{"formula": "Al35As18CrP18", "sg": "No. 6", "xc": "r²SCANh", "theoretical band gap [eV]": 0.83}
{"formula": "CePd2Sn2", "sg": "No. 11", "case": "(101) facet", "xc": "r2SCAN meta-GGA", "surface energy [J/m²]": 1.10}
{"formula": "chalcopyrite As2MgSi", "case": "(110) facet", "xc": "the study of adsorption in HSE06+D4 (starting from r²SCAN+rVV10's structures)", "adsorption energy of H2O by HSE06+D4 [eV]": -1.41}
{"formula": "Bi8Ga15P8Ru", "sg": "No. 1", "xc": "HSEsol", "magnetic moment [μB per atom]": 0.00}
{"formula": "GeSe2Sr", "sg": "No. 14", "xc": "r2SCAN meta-GGA", "bulk modulus [GPa]": 18}
{"formula": "Zr3Tc2Ag", "sg": "P4/mmm", "case": "(001) surface", "xc": "r2SCAN meta-GGA", "adsorption energy of F by r2SCAN [eV]": -2.595}
{"formula": "CuHfSi", "sg": "No. 62", "case": "(013) facet", "xc": "r2SCAN meta-GGA", "work function [eV]": 4.20}
{"formula": "ErN4Ta2", "sg": "No. 63", "xc": "r2SCAN meta-GGA", "shear modulus [GPa]": 168, "Young's modulus [GPa]": 418}